First-principles data

HISS run on monoclinic Ba2BiSbO6 (010), d_slab = 6.0 Å (remark: doubtful: it includes the strain energy of another functional's geometry) finished: surface energy = 0.71 J/m2
HISS run on ScZr5N6 (010) (space group #12), d_slab = 14.5 Å (remark: doubtful) finished: density of states within about 0.2 eV of the Fermi level = 0.277 states/eV per atom